{"formula": "TiN(111) slab capped by a complete layer of NH in place of the next N plane", "case": "surface Ti atom (bonded to 2 N, and to 3 O of the adsorbate; 1.4 Å above the adsorbate-free surface's top heavy atom) beside reacted O3 (split into HO2 (with H from the slab, on Ti) and O (on Ti)), 1.08 nm⁻² coverage", "xc": "RPBE ΔSCF on r2SCAN+rVV10 geometries", "remark": "its lab check passed, but had no case like this; an idealized termination; other products may be lower", "ΔBE(Ti 2p3/2) vs. the substrate peak [eV]": 0.43}